First-principles data

1. melt-quenched amorphous SnGaSiOx (Sn:Ga:Si = 64:20:16): r²SCAN+rVV10 (remark: a learned potential made the glass) ion-clamped dielectric constant 3.76, static dielectric constant (electronic + ionic) 12.2
2. amorphous La50Y22Hf16Zr12 oxide: r²SCAN with HSE06's shift (remark: a learned potential made the glass) computed optical band gap E_g from the Tauc plot 5.255 eV, n (λ = 633 nm) 2.071